A substitutional arsenic impurity at the tin site (AsSn) in rutile tin(IV) oxide (P4₂/mnm) was studied in r²SCAN with HSE06 band edges (remark: this method missed its lab check), where its most positive stable charge equals 1 e and its lowest stable charge state q equals 0.00 e.

Within r²SCAN+rVV10 with HSE06 band edges, interstitial C in h-BN (P63/mmc) (remark: a lower state may be missing) is found to have a most positive stable charge of 2 e and a lowest stable charge state q of -2 e.

A substitutional chromium impurity at the gallium site (CrGa) in zincblende gallium monoarsenide was studied in HSE06 hybrid DFT (remark: a charge may not be stable; this method missed its lab check), where its most positive stable charge equals 1 e.

A nickel interstitial (Niᵢ) in yttrium aluminum nitride YAl₃N₄ (Cm) (an ordered alloy) was studied in r²SCAN with HSE06 band edges (remark: a lower state may be missing; a further charge may be stable; the carriers may be the host's own; a charge may not be stable), where its most positive stable charge equals 3 e.

A substitutional scandium impurity at the tungsten site (ScW) in 2H-tungsten(IV) selenide was studied in DD-RSH-CAM (remark: this method missed its lab check), where its most positive stable charge equals 0.00 e.

Within DD-RSH-CAM, a substitutional tantalum impurity at the carbon site (TaC) in 4H-carborundum (P6₃mc) (on the 2a site with 4 Si neighbours at a mean 1.89 Å) (remark: a further charge may be stable) is found to have a most positive stable charge of 3 e and a lowest stable charge state q of -1 e.

A substitutional iron impurity at the scandium site (FeSc) in scandium aluminum nitride ScAl₇N₈ (Cm) (an ordered alloy) was studied in DD-RSH-CAM (remark: a charge may not be stable; this method missed its lab check), where its most positive stable charge equals 2 e.

Within r²SCAN with HSE06 band edges, an arsenic interstitial (Asᵢ) in FeSi-type ruthenium monosilicide (remark: a lower state may be missing; the guest may have taken a host atom's site; this method missed its lab check) is found to have a most positive stable charge of 1 e.

An iron interstitial (Feᵢ) in indium aluminum nitride InAl₇N₈ (Cm) (an ordered alloy) was studied in HSE06 hybrid DFT (remark: a lower state may be missing; this method missed its lab check), where its most positive stable charge equals 3 e and its lowest stable charge state q equals 0.00 e.

A substitutional chlorine impurity at the oxygen site (ClO) in hexagonal lanthanum sesquioxide (P-3m1) (on the 1a site with 6 La + 6 O neighbours at a mean 2.94 Å) was studied in r²SCAN with HSE06 band edges (remark: a lower state may be missing; a further charge may be stable; this method missed its lab check), where its most positive stable charge equals 1 e.

A gold substitutional (AuSi) in diamond cubic elemental silicon was studied in DD-RSH-CAM, where its most positive stable charge equals 1 e and its lowest stable charge state q equals -1 e.

Within r²SCAN+rVV10 with HSE06 band edges, a molybdenum interstitial (Moᵢ) in indium aluminum arsenide In₃AlAs₄ (P-43m) (an ordered alloy) (remark: a lower state may be missing; a charge may not be stable; a further charge may be stable) is found to have a most positive stable charge of 3 e.

A substitutional fluorine impurity at the nitrogen site (FN) in wurtzite gallium mononitride (P6₃mc) was studied in r²SCAN with HSE06 band edges (remark: a further charge may be stable), where its most positive stable charge equals 2 e and its lowest stable charge state q equals 0.00 e.

Within r²SCAN with HSE06 band edges, a substitutional rhenium impurity at the hafnium site (ReHf) in o-hafnium(IV) oxide (Pca2₁) is found to have a most positive stable charge of 3 e and a lowest stable charge state q of -3 e.

Within HSE06 hybrid DFT, a cobalt interstitial (Coᵢ) in wurtzite aluminium nitride (P6₃mc) (remark: a lower state may be missing; a charge may not be stable; this method missed its lab check) is found to have a most positive stable charge of 3 e.

A substitutional sodium impurity at the tellurium site (NaTe) in alpha-tellurium(IV) oxide was studied in HSE06 hybrid DFT, where its most positive stable charge equals 1 e and its lowest stable charge state q equals -3 e.